Calculated properties

With AM05, we obtain for Zr2MoC2N [P-3m1] a DOS near E_F (about ±0.2 eV) of 0.347 states/eV per atom. Calculations on TaZrC₂ [R3m] (on the lattice of TaNbC2) with BEEF-vdW yield a DOS near E_F (about ±0.2 eV) of 0.443 states/eV per atom and a mean Fermi velocity ⟨v_F⟩ of 3.759 10⁵ m/s. Calculations on Fe₅Ni [P4/mmm] (+3% uniaxial strain along [001], other dimensions held) with HISS (remark: not the ground state; doubtful: the cells may be in different spin or electronic states, so their differences needn't come from the stated change) yield a DOS near E_F (about ±0.2 eV) of 0.374 states/eV per atom, a spin polarization near the Fermi level of -37.72 %, a maximum local spin moment of 3.245 μ_B, an E_strain of -7.604 meV atom⁻¹ and a uniaxial normal stress (compression negative) of 3.142 GPa. With OFR2, we obtain for CaRh₂TlSn [I4mm] (at 5 GPa) a DOS near E_F (about ±0.2 eV) of 0.414 states/eV per atom. With r²SCAN, we obtain for beta-zirconium monosilicide (+2.4% uniaxial strain along [010], other dimensions held) a DOS near E_F (about ±0.2 eV) of 0.277 states/eV per atom, a mean Fermi velocity ⟨v_F⟩ of 5.219 10⁵ m/s, an E_strain of 9.994 meV atom⁻¹ and a uniaxial normal stress (compression negative) of 7.313 GPa. Calculations on Nb₄W₃Mo₂ [P3̄m1] with HSE06 yield a DOS near E_F (about ±0.2 eV) of 0.445 states/eV per atom. With LAK, we obtain for MgZr2Rh [P4mm] (+1.5% uniaxial strain along [110]) a DOS near E_F (about ±0.2 eV) of 0.442 states/eV per atom and a mean Fermi velocity ⟨v_F⟩ of 4.279 10⁵ m/s. Calculations on CuTlTe2 [I-42d] (on the lattice of CuInTe2) with PBEsol yield a DOS near E_F (about ±0.2 eV) of 0.105 states/eV per atom. With r²SCAN, we obtain for Ta5Nb2 [R-3m] a DOS near E_F (about ±0.2 eV) of 1.312 states/eV per atom. With BEEF-vdW, we obtain for 1T-silicon ditelluride a DOS near E_F (about ±0.2 eV) of 0.474 states/eV per atom and a mean Fermi velocity ⟨v_F⟩ of 5.137 10⁵ m/s. With LDA+SOC, we obtain for ordered Hf₀.₂₅Ti₀.₇₅C [Cmmm] a DOS near E_F (about ±0.2 eV) of 0.151 states/eV per atom. Calculations on L21 YPd₂In with MS2 yield a DOS near E_F (about ±0.2 eV) of 0.488 states/eV per atom and a mean Fermi velocity ⟨v_F⟩ of 6.957 10⁵ m/s.